Computed values

When Al_Ti in rutile titanium dioxide (charge 0, spin 1/2, about C1 symmetry, nucleus: Ti with 6 O at 1.84 to 2.17 Å, 2.17 Å from the atom with the most spin) is calculated with r2SCAN on HSE06 geometries, the ⁴⁷Ti quadrupolar coupling constant is -16.1 MHz and the Voronoi atomic spin population ρ is -0.021 electrons.